Computed values

| crystal | space group | system | functional | remark | result |
|---|---|---|---|---|---|
| gas-phase reaction MoCp2 + SiH(OSiH3)3 → MoH(Si(OSiH3)3)Cp2 | - | second reactant: a molecular model of a hydride; surface modeled: silica | ωB97X-D3(BJ) | spin-contaminated | activation entropy at 298 K and 1 bar relative to the separated reactants on the singlet surface -178.8 J/(mol K); zero-point energy correction to the activation enthalpy from separated reactants (singlet pathway) 3.0 kJ mol⁻¹ |
| rhombohedral Bi3SbTe6 | R-3m, rhombohedral | As at an interstitial site (As_i), ordered alloy | r²SCAN+rVV10 with HSE06 band edges | a lower state may be missing; this method missed its lab check on levels | zero-phonon line (ZPL) for hole capture at q = -1 0.39 eV |